[DFT-PBEsol] Rh3Pt [Cmmm]: electron-phonon coupling parameter = 0.395, mean free path of electrons at 300 K = 6.531 nm
[HSE12] intermetallic Ti₂ZnAl [I4/mmm] (remark: without LO-TO splitting): highest optical phonon frequency at Γ = 319 cm⁻¹
[DFT-r2SCAN] CInNSi [P3m1]: bulk modulus B0 = 175 GPa
[MACE-MPA-0 (machine-learned potential)] As₄BGa₂In [Pmm2]: volume per atom = 23 Å³/atom